DFT results

[harmonic transition-state theory on RPBE//rev-vdW-DF2] decomposition of adsorbed CH₂CH(O)CHCH to adsorbed CH₂CHO and adsorbed C₂H₂ on the Mo(110) surface (remark: the barrier may be too low, as DFT didn't follow the whole path): log10 of the forward rate constant in s⁻¹ (200 °C) = 9.9, log10 of the forward rate constant in s⁻¹ (300 °C) = 10.4, log10 of the forward rate constant in s⁻¹ (400 °C) = 10.9, log10 of the backward rate constant in s⁻¹ (300 °C, per site at unit coverages) = -0.6
[harmonic transition-state theory on r²SCAN+rVV10//rev-vdW-DF2] the reaction Ru(acac)2(CO)2* → Ru(acac)2(CO)* + CO* on Ru(0001) precovered with 5.0 H per nm², 1.59 nm² cell, acac: acetylacetonate (remark: the same calculation in rev-vdW-DF2 missed its lab check on clean surfaces' barriers; the search may have missed a lower arrangement of the layer; may be too fast, as any rise to the separated fragments isn't counted): log10 of the forward rate constant in s⁻¹ (200 °C) = 10.7, log10 of the forward rate constant in s⁻¹ (300 °C) = 11.0, log10 of the forward rate constant in s⁻¹ (400 °C) = 11.3